Task: estimate the PBEsol result for the (11-20) facet of NaMoSO (R3m) (d_slab = 4.6 Å).
Answer: E_surf 0.53 J/m²

Task: estimate the LDA result for the (100) surface of TaNbAsP (Imm2) (10.2 Å film) (remark: doubtful: it includes the strain energy of another functional's geometry).
Answer: E_surf 2.77 J/m²

Task: estimate the PBE result for the (100) facet of Co-Pd compound CoPd (C2/m) (d_slab = 8.7 Å).
Answer: E_surf 1.54 J/m²

Task: estimate the PBEsol result for the (110) facet of sodium sulphide (Fm-3m) (d_slab = 20.3 Å) (remark: doubtful: it includes the strain energy of another functional's geometry).
Answer: E_surf 0.42 J/m²

Task: estimate the RPBE+D3 result for the (10-10) facet of wurtzite cadmium telluride (P63mc) (d_slab = 7.9 Å) (remark: doubtful: it includes the strain energy of another functional's geometry).
Answer: E_surf 0.24 J/m²

Task: estimate the PBEsol result for the (001) facet of CsGaS2-mC16 (d_slab = 8.3 Å) (remark: doubtful: it includes the strain energy of another functional's geometry).
Answer: E_surf 0.45 J/m²

Task: estimate the SevenNet-l3i5 (machine-learned potential) result for the (11-20) facet of rhombohedral germanium monotelluride (d_slab = 10.4 Å).
Answer: E_surf 0.37 J/m²

Task: estimate the PBE result for the (11-20) facet of yttrium scandium silicide Y2Sc2Si3 (P-6m2) (d_slab = 11.8 Å) (remark: doubtful: it includes the strain energy of another functional's geometry).
Answer: E_surf 1.07 J/m²